Simulation summary

rev-vdW-DF2 run on BNB on Ru(101̄5) finished: shortest bond from adsorbate B to surface Ru = 2.22 Å, shortest bond from adsorbate N to surface Ru = 2.16 Å, B-N bond length within the adsorbate = 1.44 Å